Calculated properties

[RPBE on r2SCAN geometries] Nb on Pd's site in amorphous Pd80Si20, mean over sites (remark: not checked against measurements; a learned potential made the glass; other atoms move most in some hops; some hops end in hardly any well; sites were chosen for an easy hop of the host's atom): hopping barrier to a neighbouring vacant Pd site = 0.35 eV